DFT results

VCrBr₆, atomically thin sheet
functional: HSE06
remark: doubtful: the run may have ended in a false, metastable or unconverged electronic or spin state
E_vac − E_F: 6.31 eV